First-principles data

formula	symmetry	case	functional	remark	result
Sc2Mn2Ga2C	C2/m	(010) surface, 8.2 Å film	r²SCAN	doubtful: the cells may be in different spin or electronic states, so their differences needn't come from the stated change	density of states N(E) averaged over approximately E_F ± 0.2 eV 0.515 states/eV per atom; DOS spin polarization near E_F 1.07 %
MnAg₃S₄	I4̄2m, No. 121	(100) surface, 14.0 Å thick film	HSE	-	density of states N(E) averaged over approximately E_F ± 0.2 eV 0.231 states/eV per atom; DOS spin polarization near E_F 98.39 %; highest spin moment of any atom 3.331 Bohr magnetons
Ti2Pt2In	-	(100) film, about 7 Å thick (on the ordered crystal's own axes), with Au for the outermost Pt	r²SCAN	-	density of states N(E) averaged over approximately E_F ± 0.2 eV 1.088 states/eV per atom
Ru₅Rh	P6̄m2, No. 187	(112̄0) surface, 8.1 Å thick film	HSE	-	density of states N(E) averaged over approximately E_F ± 0.2 eV 0.931 states/eV per atom
Nb₃Te₂	I4/mmm, No. 139	freestanding sheet, layer number N = 1	LDA (VWN)	-	density of states N(E) averaged over approximately E_F ± 0.2 eV 0.494 states/eV per atom
LaPtPdIn	P6̄m2, No. 187	-	HSE	-	density of states N(E) averaged over approximately E_F ± 0.2 eV 0.400 states/eV per atom
Y₅CuGa₄	P4/mmm, No. 123	(101) surface, 13.7 Å thick film	GGA-PBEsol	-	density of states N(E) averaged over approximately E_F ± 0.2 eV 0.701 states/eV per atom
Be₂Ru	P6₃/mmc, No. 194	(101̄0) surface, 3.7 Å thick film	r2SCAN+SOC	-	density of states N(E) averaged over approximately E_F ± 0.2 eV 0.607 states/eV per atom
PdNi₂P	Cmcm, No. 63	-	MVS	-	density of states N(E) averaged over approximately E_F ± 0.2 eV 0.439 states/eV per atom
fcc Ir	-	(311) surface, 10.4 Å thick film	HSE	-	density of states N(E) averaged over approximately E_F ± 0.2 eV 0.806 states/eV per atom
Ti3AgS6	R-3	(11-20) surface, 11.7 Å film	GGA-PBEsol	-	density of states N(E) averaged over approximately E_F ± 0.2 eV 0.343 states/eV per atom
Sc₂PdCuAl₄	Amm2, No. 38	-	r²SCAN	-	density of states N(E) averaged over approximately E_F ± 0.2 eV 0.288 states/eV per atom